First-principles data

reaction IrF* → Ir* + F* on Al/Ir-terminated IrAl(110) precovered with 15.6 Al per nm², A = 1.02 nm² | RPBE//rev-vdW-DF2 (remark: the surface itself rearranges; no saddle, as the path falls straight to the products) | maximum energy along the proposed path relative to the separately adsorbed products: 1.19 eV
the reaction BH3* → BH2* + H* on Ir(211) precovered with 3.7 B per nm², 1.09 nm² cell | RPBE//rev-vdW-DF2 (remark: an adsorbed state may be short-lived; no saddle was found on the path; the top lies below the separated reactants or products) | maximum energy along the proposed path relative to the separately adsorbed products: -0.02 eV